Crystal, Space group, Functional, Result
BaAlRuO6, "P312, no. 149", r²SCAN, theoretical band gap 0.59 eV
Rb2LiCmCl6, Fm-3m, r2SCAN+rVV10, mean Bader basin volume (Rb) 29.6 Å³; mean Bader basin volume (Li) 3.5 Å³; mean Bader basin volume (Cm) 18.4 Å³; mean Bader basin volume (Cl) 32.9 Å³
Sr2GeAsP, "P21/m, no. 11", r2SCAN+rVV10, resistivity times mean free path along worst axis 339 ×10⁻¹⁶ Ω m²
Ba2Pt4CuIn3, P-4m2, r²SCAN, field gradient Vzz (Ba) -0.85 ×10²¹ V/m²; field gradient's asymmetry (Ba) 0.48; quadrupole coupling size (Ba) 4.84 MHz; highest NQR line (Ba) 2.51 MHz; field gradient Vzz (Cu) 0.60 ×10²¹ V/m²; field gradient's asymmetry (Cu) 0.00
RbSnSbTe3, "P21/m, no. 11", r2SCAN+rVV10 shifted to the HSE06 gap, theoretical onset above band gap 0.10 eV; onset of direct absorption at 10 per μm 1.42 eV; direct absorption at 589 nm 25 per μm; efficiency of an ideal solar cell 0.5 μm thick by direct absorption 28.9 %
La2PdO4, "Cmce, no. 64", r²SCAN, mean electron effective mass 2.00 electron masses
Nb5Sb, "Cmmm, no. 65", r²SCAN, interband ε2 (3 eV) 20; interband ε2 (5 eV) 14
WNiRh2, "I4/mmm, no. 139", r²SCAN, volume 13.4 Å³ per atom
CuMg2InSe4, "Cm, no. 8", r2SCAN+rVV10, distance to the next valence band 0.04 eV
Sc4SnSbN2, P-6m2, r²SCAN, states at the Fermi level 0.52 per eV per atom
Y4Rh2InGe4, "C2/m, no. 12", r²SCAN, "electrons per atom (filled shells, In 5p) 2.1; band centre from the Fermi level (filled shells, In 5p) -2.82 eV; electrons per atom (filled shells, Ge 4s) 1.3; band centre from the Fermi level (filled shells, Ge 4s) -9.08 eV; electrons per atom (filled shells, Ge 4p) 2.9; band centre from the Fermi level (filled shells, Ge 4p) -3.07 eV"
Ta4Nb5Rh, "P4/mmm, no. 123", r²SCAN, states at the Fermi level 1.09 per eV per atom
Mg3PdGa, "Pmmn, no. 59", r²SCAN, reflectance (450 nm) 74 %; reflectance (550 nm) 70 %; reflectance (633 nm) 69 %; reflectance (650 nm) 69 %
TlNiTeO6, P42nm, r2SCAN+U shifted to the HSE06 gap, refractive index at 589 nm (across c) 1.48; refractive index at 589 nm (along c) 2.17
Rb6AuH2Cl3, "C2/m, no. 12", r2SCAN+rVV10, mean Bader basin volume (Rb) 30.4 Å³; mean Bader basin volume (Au) 47.5 Å³; mean Bader basin volume (H) 25.6 Å³; mean Bader basin volume (Cl) 39.7 Å³
Ca2MgRhO6, "C2/m, no. 12", r²SCAN, nearest neighbours (Rh–O) 1.92 Å; nearest neighbours (Mg–O) 2.02 Å; nearest neighbours (Ca–O) 2.31 Å
MnNiIr2, "P4/mmm, no. 123", r²SCAN, magnetisation 0.71 T; spin polarisation at Fermi level 40 %
Cu2AgZn8, "C2/m, no. 12", r²SCAN, states at the Fermi level per eV per atom of its element (Cu 3d) 0.054; states at the Fermi level per eV per atom of its element (Ag 4d) 0.025; states at the Fermi level per eV per atom of its element (Zn 3d) 0.004
MnInSn2S5, "P21, no. 4", r2SCAN+rVV10, field gradient Vzz (Mn) 1.90 ×10²¹ V/m²; field gradient's asymmetry (Mn) 0.36; quadrupole coupling size (Mn) 15.2 MHz; highest NQR line (Mn) 4.45 MHz; field gradient Vzz (In) -4.44 ×10²¹ V/m²; field gradient's asymmetry (In) 0.58
Co5Pt, "Cmmm, no. 65", r²SCAN, interband ε2 (3 eV) 15; interband ε2 (5 eV) 5.4
Rb2Li2P2Se6, C2/m, r2SCAN+rVV10, mean Bader basin volume (Rb) 29.7 Å³; mean Bader basin volume (Li) 4.1 Å³; mean Bader basin volume (P) 14.7 Å³; mean Bader basin volume (Se) 39.7 Å³
Zr5Zn, "Cmmm, no. 65", r²SCAN, reflectance (450 nm) 56 %; reflectance (550 nm) 58 %; reflectance (633 nm) 62 %; reflectance (650 nm) 63 %
Rb2OsO2F4, "C2/m, no. 12", r²SCAN, mean electron effective mass 8.40 electron masses
LiMg2Pt5, "I4/mmm, no. 139", r²SCAN, quadrupole coupling size (Mg) 5.84 MHz; highest NQR line (Mg) 1.74 MHz